the gas-phase dissociative ionization e⁻ + ZnMe2(PH3) → ZnMe(PH3) + CH3⁺ + 2 e⁻ was studied in CCSD(T)//ωB97X-D3(BJ) (remark: not checked against measurements), where its thermochemical threshold at 0 K equals 13.05 eV. Within HSE06, magnesium incorporated on the silicon sublattice in 4H-SiC [P6$_{3}$mc] (4H polytype, charge +1, spin 3/2, on the quasi-cubic site of Si, about C3v symmetry, nucleus: Si with 4 C at 1.86 to 1.88 Å, 1.86 Å from the atom with the most spin, mean of 6 alike) (remark: the isotropic part lacks core polarization) is found to have an A$_{iso}$(²⁹Si) of 9.67 MHz and an axial component b of the ²⁹Si hyperfine tensor (A∥ = a + 2b) of -0.39 MHz. The reaction O-H* + Ru(chd)(CO)3 → O-Ru(CO)3(chd·H)* (Ru(chd)(CO)3 = tricarbonyl(1,3-cyclohexadiene)ruthenium) at a full inhibitor layer of acetic acid (bound by AcOH + OH* → C2H3O2* + H2O; 3.4 per nm²), less one molecule per cell, on non-crystalline SiO$_{2}$ with 4.1 surface OH groups per square nanometer (surface cell area 1.45 nm²) was studied in r²SCAN+rVV10 (remark: not checked against measurements; an unconfirmed saddle; one patch of a glass that a learned potential made; the slab has a lower form), where its ΔE$_{TS}$ (vs. separated reactants) equals 0.81 eV, its activation energy from the adsorbed state equals 1.51 eV and its shift of the transition-state energy by the inhibitor, inhibited less uninhibited surface, each at its best site equals 0.89 eV. Within RPBE-D3//r²SCAN+rVV10, acetic acid adsorbed on GaN(0001), with NH2 on three in four of the top Ga atoms and NH3 on the rest (coverage 0.95 per nm², reacted: split into C2H3O2 (unbound) and H (on N), 1 O-H bond opened) (remark: not checked against measurements; the slab has an unscreened polarization field; other products may be lower) is found to have a reactive adsorption energy from the gas (negative if exothermic) of -0.68 eV. A Si atom (bonded to 4 O at 1.60 to 1.65 Å; 3.3 Å into the amorphous SiO2 from the electrode's outer plane) in a stack of amorphous SiO2 between W(110) electrodes with 1.8 more O per nm² was studied in r²SCAN ΔSCF (remark: atoms' shifts narrowly missed their lab check; one small model of the interface; the stack has a lower, rebuilt form; the shift's zero is unsure by a few tenths of an eV; the frozen core made Si's shifts 12% too large in test molecules), where its Si 2p BE shift (reference: mean peak position in amorphous SiO$_{2}$, 3–5.5 Å from the metal) equals -0.24 eV. gaseous SiBr3Cl (N$_{2}$ bath gas at 100 Pa, reactant at 10 Pa) was studied in unimolecular rate theory on ωB97M(2)//PBE0-D3(BJ) (remark: the same calculation in ωB97M-V missed its lab check on main-group rates), where its common logarithm of the upper bound to the total one-step unimolecular thermal decomposition rate in s⁻¹ at 100 °C equals -35.2, its common logarithm of the upper bound to the total one-step unimolecular thermal decomposition rate in s⁻¹ at 200 °C equals -24.5, its common logarithm of the upper bound to the total one-step unimolecular thermal decomposition rate in s⁻¹ at 300 °C equals -17.8 and its common logarithm of the upper bound to the total one-step unimolecular thermal decomposition rate in s⁻¹ at 400 °C equals -13.1. Within r²SCAN ΔSCF, an O atom (neighbours Ga at 1.89 Å (which has 4 O), In at 2.14 Å (6 O), In at 2.18 Å (5 O), In at 2.47 Å (6 O)) in amorphous In-Ga-Zn oxide (In:Ga:Zn = 1:2:1) (defect-free, quenched sample 4) (remark: not checked against measurements; a learned potential made the glass) is found to have an O 1s BE shift vs. mean O BE of the defect-free film of 0.23 eV. interstitial F in a non-crystalline In-Ga-Zn mixed oxide (In:Ga:Zn = 1:4:1 by moles of metal) (site where it relaxes to a fluoride ion in the -1 charge state, d(F–Ga) = 1.95 Å, d(F–In) = 2.33, 2.38 Å, E$_{F}$ = E$_{C}$, μ_F = ½E(F$_{2}$)) was studied in HSE06 (relaxed in HSE06) (remark: a learned potential made the glass; not checked against measurements; one site in one model), where its E$_{f}$ (q = -1) equals -3.76 eV. Bismuth incorporated on the silicon sublattice in GeSi$_{3}$ [P$\bar{4}$m2] (ordered alloy, Wyckoff position 2g with 2 Si and 2 Ge neighbors at an average distance of 2.38 Å) was studied in HSE06 (remark: a further charge may be stable; this method missed its lab check), where its highest stable charge state equals 1 e and its lowest value of q among the stable charge states equals 0.00 e. Within rev-vdW-DF2 on r²SCAN+rVV10 geometries, one H2O molecule in Y$_{2}$O$_{3}$ with an amorphous structure (most stable site in a single supercell, center 2.11 Å from the nearest unperturbed host atom, shortest guest–host distance d(H–O) = 1.58 Å) (remark: not checked against measurements; a learned potential made the glass; bonds of the glass change; for the intact gas, which may also react with the glass) is found to have a gas insertion energy E$_{ins}$ (w.r.t. the free gas, negative for binding) of -0.45 eV. an H at an O vacancy site in amorphous In Ga oxide with In and Ga in the atomic ratio 1:1 (mean over 8 sites in a 1 In + 2 Ga environment) was studied in HSE06 (remark: a learned potential made the glass; not checked against measurements; in r2SCAN it would probably ionise first at some sites), where its lowest saddle-point energy relative to the metal-bound H state for a single hop to a hydroxyl, q = +1 equals 1.36 eV and its easiest single-hop barrier for hydrogen migration among the metal cations, charge state +1 equals 1.62 eV. The reaction Si-CH3 + H2 → Si-H + CH4 of one molecule with one Si-CH3 bond in organosilicate glass (SiCOH) with CH3/Si = 1/3 (Si$_{30}$C$_{10}$O$_{55}$H$_{30}$ model) (site selected as typical, Si–C distance 1.83 Å, first shell of 3 O and 1 C for the attacked Si, 3 H and 1 Si for the leaving C, Si–C–neighbor angles 109°, 111°, 113°) was studied in r²SCAN+rVV10 (remark: the glass is a bond-switching model), where its ZPE correction to the energy of the unreacted molecule next to the bond (relative to the free gas and bare glass) equals 0.07 eV and its zero-point vibrational energy correction to ΔE$_{rxn}$ (from the separated molecule and glass, by-product taken out to the gas phase) equals 0.19 eV.